First-principles data

[DFT-r2SCAN] titanium tantalum nitride (TiTaN₂) [I4₁/amd], Zn interstitial, an ordered alloy: q_Bader(Zn) = 0.86 e, Zn site moment, m(Zn) = 0 μB, V_rel = 20.7 Å³, d_min(Zn-N) = 1.87 Å, d_min(Zn-Ti) = 2.26 Å, d_min(Zn-Ta) = 2.42 Å
[r²SCAN+rVV10//rev-vdW-DF2] CH₂ on CH₃-precovered Ir(211) (8.2 CH₃/nm²), 1.09 nm² cell (remark: the same calculation in rev-vdW-DF2 missed its lab check on clean surfaces; the layer rearranges into a higher form than its reference, and a lower one may exist): formation energy relative to CH₄(g) and H₂(g) = 1.25 eV, E_ads − E_ads(clean surface), positive if weaker = 1.21 eV
[r²SCAN ΔSCF on r²SCAN+rVV10 geometries] amorphous Si₃N₄ (F: 4.3 nm⁻², NH: 4.3 nm⁻²), F atom (in F5W; bonded to W; one of 5 alike) of reacted WF6 (split into F5W (on N) and F (on Si)), coverage 0.86 per nm² (remark: not checked against measurements; one small patch, and a learned potential made the glass; the surface is metastable, as it has a lower form; other products may be lower): initial-state component of the F 1s binding energy shift with respect to F bound to W in gaseous WF₆ = -1.31 eV
[rev-vdW-DF2//r²SCAN+rVV10] amorphous-phase HfO₂, θ(F) = 6.7 nm⁻², ligand transfer F* + AlCl3 → Cl* + AlFCl2, which hands Cl to a top Hf atom (originally bonded to 5 F and 1 O), 1.19 nm² cell (remark: r2SCAN+rVV10 missed its lab check on barriers; a higher saddle may lie on the way; one patch of a glass that a learned potential made; the barrier may be largely the molecule's release from another site; the saddle may be that of another motion; the surface is metastable, as it has a lower form): reaction barrier with respect to the adsorbed reactant = 0.41 eV, saddle-point energy relative to the separated reactants = -1.37 eV, reverse barrier height referenced to the adsorbed products = 0.32 eV, max_(i<j) (Ej − Ei) along the reaction path, including desorption = 1.79 eV
[rev-vdW-DF2] SiHCl2 adsorbed on Ni/Si-terminated NiSi(111) precovered with 1.9 (EtCp) per nm², 1.54 nm² cell (remark: this method missed its lab check on clean surfaces): ΔEf (vs. HCl(g), SiH₄(g), H₂(g)) = -2.78 eV
[RPBE on r²SCAN geometries] Pd-site Ga in amorphous Pd₈₀Si₂₀, mean over sites (remark: not checked against measurements; a learned potential made the glass; some hops end in hardly any well; only 1 site gave a value; sites were chosen for an easy hop of the host's atom): Em (hop into adjacent Pd vacancy) = 0.21 eV
[ωB97M-V//ωB97X-D3(BJ)] W(CO)₅(tetrahydrofuran) → W(CO)₅ + tetrahydrofuran, isolated molecules, thf: tetrahydrofuran (remark: not checked against measurements): bond dissociation energy (BDE) at 0 K = 1.27 eV
[r²SCAN on HSE06 geometries] wurtzite AlN [P63mc], Zr on Al's site next to a vacancy of N, charge 0, spin 1, about Cs symmetry: combined contribution of all aluminum atoms to the net spin magnetisation = 0.74 electrons, combined contribution of all nitrogen atoms to the net spin magnetisation = 0.48 electrons, combined contribution of all zirconium atoms to the net spin magnetisation = 0.78 electrons
[rev-vdW-DF2] conversion of 7 gaseous Al(CH₃)₃ and one gaseous ZrF₄ into solid ZrAl₃, 4 gaseous AlF and 21 gaseous CH₃ (remark: this method missed its lab check, putting depositions too far uphill): electronic energy change of the reaction, ΔE = 42.21 eV, reaction free energy at 200 °C with each gas at 1 bar = 29.49 eV, reaction free energy at 300 °C with each gas at 1 bar = 27.23 eV, reaction free energy at 400 °C with each gas at 1 bar = 25.01 eV
[DFT-PBEsol] Nb_2 on bare β-Mo₂N-type tetragonal W₂N(001), lowest form found, unreacted with the surface (remark: the same calculation in r2SCAN+rVV10 missed its lab check; rests on an intact structure that is metastable against reacting with the surface; the program warned about an electronic state; the surface is metastable, as it has a lower form): cluster binding energy per atom with respect to atoms in vacuum (> 0 if bound) = 6.66 eV
[harmonic transition-state theory on optB88-vdW//rev-vdW-DF2] elementary step CH₃OH* → CH₃O* + H* on Br-covered Mo(321) with 6.3 preadsorbed Br atoms per nm², 1.11 nm² cell (remark: the same calculation in rev-vdW-DF2 missed its lab check on clean surfaces' barriers; any barrier to entering the layer is left out): log10 of the reactive sticking coefficient at 300 °C, neglecting site blocking by the layer = -0.1
[rev-vdW-DF2] bare tetragonal SrTiO3(001), TiO2-ended, ordered monolayer of the carboxylic acid C9H18O2 (R-COOH → RCOO* + H*, R = octyl, H* on a surface anion), 3.3 molecules per nm², 1 per cell (remark: not checked against measurements): energy change per molecule on reaction of the gas with the uncoated surface (negative if energy is released) = -2.74 eV, SAM formation energy per area vs the unfunctionalized surface and gas-phase precursor (favorable when negative) = -9.1 eV/nm²
[DFT-r2SCAN] boron nitride [F-43m], vanadium-for-B substitution, net spin 1 μB at charge +1 and 2 μB at charge 0 (remark: this method missed its lab check): charge-state transition level (+/0) referenced to the VBM = 1.57 eV, charge-state transition level (+/0) under the CBM = 3.43 eV
[DD-r²SCAN + one-dimensional multiphonon theory with HSE06 coupling] silicon, complex of a substitutional Sn atom and a substitutional Au atom, net spin 1 μB at charge 0 and 0 μB at charge -1 (remark: from an extrapolated curve; other routes probably dominate; such values missed their lab check badly, and real capture can be far faster): hole capture cross-section σp at 300 K via direct multiphonon emission, defect charge q = -1 before capture = 1.1e-23 cm²
[rev-vdW-DF2] AlCl₃ adsorbate on Rh(100) (remark: this method missed its lab check): surface binding energy of the adsorbate, Eb (negative if bound) = -2.42 eV, formation energy E_f with respect to solid aluminum and gaseous HCl and H₂ = -5.42 eV
[ωB97X-D3(BJ)] the product complex of the gas-phase ligand exchange Ta((CH3)3CN)(N(CH3)2)3 + BCl3 → Ta((CH3)3CN)(N(CH3)2)2Cl + BCl2N(CH3)2, singlet: entropy difference ΔS vs. free reactants (298 K, 1 bar) = -224.2 J/(mol K), d(N–B) of the additional bond between the reactants = 1.59 Å, Mayer bond order (MBO) of the additional N–B bond linking the reactants = 0.83, q_Hirshfeld (first reactant fragment) = 0.42 e
[DFT-r2SCAN] amorphous Ga-Zn oxide (Ga:Zn = 5:1), H atom (of a hydroxyl; nearest O at 1.089 and 1.32 Å; its O has Ga at 1.82 Å (which has 4 O), Ga at 1.85 Å (4 O)) at an O vacancy with two H 2.7 and 4.2 Å away (charge +2; as one H on metal and a hydroxyl; the missing O was bonded to 3 Ga; the metals nearest to the vacant site are Ga at 2.0 Å, Ga at 2.1 Å, Ga at 2.4 Å, Ga at 2.8 Å and Ga at 3.4 Å) (remark: such values missed their lab check, which had only other elements; a learned potential made the glass): C_Q (e²qQ/h) of ²H = 0.075 MHz, quadrupolar asymmetry = 0.33
[RPBE//r²SCAN+rVV10] ZrF₄ in amorphous form, reaction Zr(C2H5)2* + F* + C2H6(g) → Zr(C2H5)3* + HF(g) at a top Zr atom (originally bonded to 6 F), 1.39 nm² cell (remark: not checked against measurements; one site of one small amorphous model): reaction energy of the ligand's uptake = 3.44 eV
[DFT-HSE06] Ga on Al's site near the interface of amorphous Al2O3 on amorphous In3GaZn2O8, 2.3 Å into the amorphous Al2O3 from interface 2, at a site bonded to 4 O, Fermi level at the VBM of amorphous In3GaZn2O8, against α-Ga and fcc Al (remark: one site in one model; a hybrid's energy for a metal is a doubtful reference; not checked against measurements): E_form(q = 0) = 3.04 eV
[RPBE//rev-vdW-DF2] SiBrN(CH3)2 adsorbed on Si/Ti-terminated C54-TiSi2(131) (axes a < b < c) (remark: the same calculation in rev-vdW-DF2 missed its lab check; a pose with a barely broken bond is lower; some starts fell apart, so it may be short-lived): formation energy, gas references CH₄, NH₃, SiH₄, HBr and H₂ = 0.76 eV
[rev-vdW-DF2] pristine Cu(110), ordered monolayer of the phosphonic acid C6H7O3P (R-PO(OH)2 → RPO3H* + ½ H2, R = phenyl), 3.72 molecules per nm², 1 per cell: average number of molecule–surface bonds = 3 per molecule, mean bonding distance between oxygen in the molecule and copper in the surface = 2.07 Å
[r²SCAN+rVV10] otherwise clean AlAs(001)-c(4×4)β, reaction H* → H(g) (desorption of a radical) at a surface As atom, a neighbouring As bears nothing, the dimer is the middle one of its block, 1.28 nm² cell (remark: includes a rearrangement of the surface; the surface rearranged as it relaxed): length of the As-H bond before it breaks = 1.53 Å
[transition-state theory on ωB97M-V//r²SCAN+rVV10] otherwise clean GaAs(001)-β2(2×4) surface, reaction Al(CH3)2* → AlCH3* + CH3* (decomposition of an adsorbed fragment; the group's CH3 moves to a surface Ga atom that is two bonds from its site, and its Al atom bonds to a surface As atom that is bonded to its site) at a threefold atom at the trench's edge and the dimer atom that it bears (Ga-CH3 and As-Al(CH3)2), 2.55 nm² cell (remark: r2SCAN+rVV10 missed its lab check on barriers; the surface rearranged as it relaxed): log10 of the rate coefficient for crossing the barrier, in s⁻¹, at 400 °C = 4.0, log10 of the rate coefficient for crossing the barrier, in s⁻¹, at 550 °C = 5.5, log10 of the rate coefficient for crossing the barrier, in s⁻¹, at 700 °C = 6.6
[DFT-r2SCAN] low-density amorphous InGaZnO₄ (5.53 g/cm³), O atom (bonded to 2 In, 1 Ga and 1 Zn; 3.93 Å from the defect) at an O vacancy with one H 2.7 Å away (charge -1; as H on metal; the missing O was bonded to 2 In and 1 Zn; the metals nearest to the vacant site are Zn at 1.7 Å, In at 1.7 Å, In at 2.3 Å, Zn at 3.2 Å and In at 3.3 Å) (remark: such values missed their lab check; a learned potential made the glass; metals trap two of the electrons, and in HSE06 such forms are almost never as stable as charge +1): ¹⁷O C_Q = 1.42 MHz, quadrupolar asymmetry = 0.43